compound & case & theory & remark & result \\
\hline
rearranged form of amorphous Si3N4 with F and NH & one impact of a neutral 35 eV Ar atom, incident along the normal, aimed at a point 0.1 Å from the middle of the widest gap between the top atoms, on a line that passes 0.24 Å from H 1.7 Å below the top and 0.37 Å from N 2.5 Å below the top, slab at 0 K, depths below the host's highest atom, negative above it & r²SCAN molecular dynamics & one trajectory, not a mean; a learned potential made the glass & instantaneous slab kinetic energy (t = 267.6 fs) 5.11 eV \\
Si(100)-(2×1):F with one F per dimer Si atom & one impact of a neutral 50 eV Ar atom, 0° incidence (along the normal), aimed 0.1 Å from the top Si atom, passing an F 1.5 Å above the top at 0.59 Å and an Si at the top at 0.10 Å, slab temperature 0 K, depths from the uppermost host atom, positive into the slab & r²SCAN molecular dynamics & one trajectory, not a mean & instantaneous slab kinetic energy (t = 25.8 fs) 30.11 eV; instantaneous slab kinetic energy (t = 34.4 fs) 31.86 eV; instantaneous slab kinetic energy (t = 73.3 fs) 30.44 eV; instantaneous slab kinetic energy (t = 114.2 fs) 14.24 eV; instantaneous slab kinetic energy (t = 149.9 fs) 11.16 eV; instantaneous slab kinetic energy (t = 203.9 fs) 14.07 eV \\
uncovered Mo(110) substrate & one impact of a neutral 5 eV Cl atom, θ = 0° from the surface normal, impact parameter b = 0.87 Å (Mo, top layer) and 0.84 Å (Mo, depth 2.1 Å), T$_{slab}$ = 0 K, depth = 0 at the topmost host atom, negative above & r²SCAN molecular dynamics & one trajectory, not a mean & instantaneous slab kinetic energy (t = 72.8 fs) 1.77 eV; instantaneous slab kinetic energy (t = 177 fs) 3.33 eV; instantaneous slab kinetic energy (t = 299.5 fs) 2.32 eV; instantaneous slab kinetic energy (t = 415.9 fs) 2.36 eV; instantaneous slab kinetic energy (t = 612.8 fs) 2.31 eV \\
WSe$_2$ in the monolayer limit & one impact of a neutral 50 eV Ar atom, 0° incidence (along the surface normal), flight line 1.12 Å from Se at the top and 1.16 Å from W 1.7 Å beneath the top, slab temperature 0 K, depth = distance below the highest host atom, negative if above & r²SCAN molecular dynamics & one trajectory, not a mean & instantaneous slab kinetic energy (t = 23.7 fs) 7.43 eV; instantaneous slab kinetic energy (t = 30.3 fs) 12.44 eV; instantaneous slab kinetic energy (t = 90.8 fs) 20.95 eV; instantaneous slab kinetic energy (t = 173.2 fs) 16.15 eV; instantaneous slab kinetic energy (t = 243.8 fs) 15.08 eV; instantaneous slab kinetic energy (t = 300.1 fs) 14.42 eV \\
bare TiN(100) slab & one impact of a neutral 15 eV Ar atom, θ = 0°, aim point 0.1 Å from the topmost Ti, impact parameter 0.10 Å to an Ti at depth 0.2 Å and 0.10 Å to an N at depth 2.2 Å, T = 0 K, depth positive below the host's top atom, negative above & r²SCAN molecular dynamics & one trajectory, not a mean & instantaneous slab kinetic energy (t = 59.7 fs) 3.42 eV; instantaneous slab kinetic energy (t = 79.3 fs) 6.48 eV; instantaneous slab kinetic energy (t = 99 fs) 6.41 eV; instantaneous slab kinetic energy (t = 115.8 fs) 5.70 eV; instantaneous slab kinetic energy (t = 132.6 fs) 5.13 eV; instantaneous slab kinetic energy (t = 152.3 fs) 4.99 eV \\
pristine monoclinic HfO$_2$($\bar{1}$11) & one impact of a neutral 25 eV F atom, projectile launched perpendicular to the surface, aimed to miss oxygen 1.2 Å deep by 0.80 Å and hafnium 1.2 Å deep by 1.59 Å, 0 K substrate, depths taken from the highest host atom, negative above it & r²SCAN molecular dynamics & one trajectory, not a mean & instantaneous slab kinetic energy (t = 22.1 fs) 7.68 eV; instantaneous slab kinetic energy (t = 29.5 fs) 11.71 eV; instantaneous slab kinetic energy (t = 52 fs) 15.14 eV; instantaneous slab kinetic energy (t = 120.3 fs) 11.65 eV; instantaneous slab kinetic energy (t = 194.5 fs) 10.39 eV; instantaneous slab kinetic energy (t = 276.8 fs) 8.69 eV \\
uncovered Ru(0001) substrate & one impact of a neutral 25 eV Cl atom, θ = 0° from the surface normal, impact parameter b = 0.77 Å (Ru, top layer) and 1.30 Å (Ru, depth 2.0 Å), T$_{slab}$ = 0 K, depth = 0 at the topmost host atom, negative above & r²SCAN molecular dynamics & one trajectory, not a mean & instantaneous slab kinetic energy (t = 0.7 fs) 0.00 eV; instantaneous slab kinetic energy (t = 5.9 fs) 0.00 eV; instantaneous slab kinetic energy (t = 11 fs) 0.00 eV; instantaneous slab kinetic energy (t = 16.3 fs) 0.20 eV; instantaneous slab kinetic energy (t = 20.2 fs) 3.39 eV; instantaneous slab kinetic energy (t = 24.1 fs) 9.19 eV \\
amorphous Al$_2$O$_3$ bearing F, in a rearranged configuration & one impact of a neutral 15 eV Ar atom, 0° incidence (along the normal), aimed 0.1 Å from the top Al atom, passing an F 1.3 Å above the top at 0.84 Å and an Al at the top at 0.10 Å, slab temperature 0 K, depths from the uppermost host atom, positive into the slab & r²SCAN molecular dynamics & one trajectory, not a mean; a learned potential made the glass & instantaneous slab kinetic energy (t = 53.5 fs) 7.15 eV; instantaneous slab kinetic energy (t = 85.4 fs) 6.60 eV; instantaneous slab kinetic energy (t = 121.3 fs) 5.25 eV; instantaneous slab kinetic energy (t = 151.6 fs) 5.55 eV; instantaneous slab kinetic energy (t = 183.2 fs) 5.36 eV; instantaneous slab kinetic energy (t = 225.2 fs) 5.44 eV \\